Computed values

[r2SCAN-L] NiAs-type scandium monotelluride: density of states within about 0.4 eV of the Fermi level = 0.850 states/eV per atom
[rMS-RPBEl] TaRu₃B (Pm-3m), point defect Mo_Ta, substituted fraction x = 1/8: density of states within about 0.4 eV of the Fermi level = 0.324 states/eV per atom
[v2-sregTM] Ca₂InGaN₂ (P4mm): density of states within about 0.4 eV of the Fermi level = 0.107 states/eV per atom
[AM05] Ag12InSn3 (P4/mmm), neutral Sn vacancy (site 1 of 2), 32-atom cell (remark: doubtful): density of states within about 0.4 eV of the Fermi level = 0.329 states/eV per atom